Simulation summary

PBEsol run on Au2AlGaSSe3 in P1 finished: formation energy = -0.44 eV/atom
r²SCAN run on AgW2Ta in Fm-3m, no. 225 finished: formation energy = 0.70 eV/atom
OFR2 run on TiPt2Al4 in R-3m (remark: doubtful: it includes the strain energy of another functional's geometry) finished: formation energy = -0.88 eV/atom
rev-vdW-DF2 run on PtAgIr6 in P4/mmm (remark: doubtful: it includes the strain energy of another functional's geometry) finished: formation energy = 0.31 eV/atom
PET-OMAD-S (machine-learned potential) run on ordered NaHgAs0.5P0.5 in P-4m2, no. 115 finished: formation energy = -0.19 eV/atom
HSE06 run on GaAlCuY in Cmc2_1, no. 36 finished: formation energy = -0.53 eV/atom
TM run on Mn7Ge in Fm-3m (remark: doubtful: it includes the strain energy of another functional's geometry) finished: formation energy = 0.35 eV/atom
HSE06 run on Ga2In2BAs5 in R3m, no. 160 (remark: doubtful: it includes the strain energy of another functional's geometry) finished: formation energy = -0.15 eV/atom